Computed values

clean TiN(100) surface, recoil ejection of N from the surface, kick 25° from the outward normal at a random open azimuth to the N atom, which has 5 N-Ti bonds to the surface and is outermost, 0.71 nm² cell at 0 K by r²SCAN molecular dynamics (remark: not checked against measurements) => outward kinetic energy of escaped nitrogen (estimated, 11.89 eV recoil) 0.53 eV, outward kinetic energy of escaped nitrogen (estimated, 13.26 eV recoil) 1.88 eV